Calculated properties

monoclinic ordered Cs0.5K1.5ZnSn [Pm] by DFT (r2SCAN) → calculated minimum direct band gap with spin-orbit coupling 0.64 eV
monoclinic V2Zn3TeO10 [P21/c] by DFT (r2SCAN) → calculated minimum direct band gap with spin-orbit coupling 3.12 eV
Ca2Ti2SnO8 [C2/m] by DFT (r2SCAN) → calculated minimum direct band gap with spin-orbit coupling 3.59 eV
NaTlAg2Te2 [P-3m1] by r2SCAN+rVV10 → calculated minimum direct band gap with spin-orbit coupling 0.47 eV
monoclinic calcium lanthanum protactinium nitride (Ca2LaPaN4) [P2/m] by DFT (r2SCAN) → calculated minimum direct band gap with spin-orbit coupling 1.29 eV
monoclinic mercury gallium chloride (HgGa2Cl8) [C2/m] by r2SCAN+rVV10 → calculated minimum direct band gap with spin-orbit coupling 3.11 eV
tetragonal AuRb4BrCl2 [I4/mmm] by r2SCAN+rVV10 → calculated minimum direct band gap with spin-orbit coupling 3.79 eV
C12H14N2O10U [P-1] by r2SCAN+rVV10 → calculated minimum direct band gap with spin-orbit coupling 2.20 eV
monoclinic Tl4SeClF [P21/m] by r2SCAN+rVV10 → calculated minimum direct band gap with spin-orbit coupling 1.58 eV
cubic intermetallic ZrRuIrAl [F-43m] by DFT (r2SCAN) → calculated minimum direct band gap with spin-orbit coupling 0.25 eV
tetragonal HfAc2N2Se2 [I4/mmm] by DFT (r2SCAN) → calculated minimum direct band gap with spin-orbit coupling 1.33 eV
orthorhombic ReO2Cl3 [Pnnm] by r2SCAN+rVV10 → calculated minimum direct band gap with spin-orbit coupling 2.14 eV
cubic radium bismuth scandium oxide (Ra2BiScO6) [Fm-3m] by DFT (r2SCAN) → calculated minimum direct band gap with spin-orbit coupling 2.19 eV
Cs2KTaTe4 [I-42m] by r2SCAN+rVV10 → calculated minimum direct band gap with spin-orbit coupling 1.49 eV
Sr2HgSbP [Cmc21] by r2SCAN+rVV10 → calculated minimum direct band gap with spin-orbit coupling 0.21 eV
monoclinic PbB2Cl8 [C2/c] by r2SCAN+rVV10 → calculated minimum direct band gap with spin-orbit coupling 3.59 eV